First-principles data

Task: estimate the transition-state theory on rev-vdW-DF2//r²SCAN+rVV10 (no better than guessing on published processes) result for the initial uptake of bis(acetylacetonato)dicarbonylruthenium with no inhibitor on amorphous Si3N4 bearing 4.3 NH2 and 4.3 NH nm⁻² compared with amorphous SiO2 bearing 4.1 OH nm⁻² (at 10 Pa precursor) (remark: this method missed its lab check on sticking probabilities; first steps on ideal surfaces, not a film's selectivity; one patch of a glass that a learned potential made; the slab has a lower form; this approach missed its lab check on selectivity; uptake on Si3N4 may be too low; uptake on SiO2 is rough).
Answer: log10 of the uptake selectivity for Si3N4 over SiO2 (ratio of rates) at 250 °C -1.0 and log10 of the uptake selectivity for Si3N4 over SiO2 (ratio of rates) at 350 °C -1.6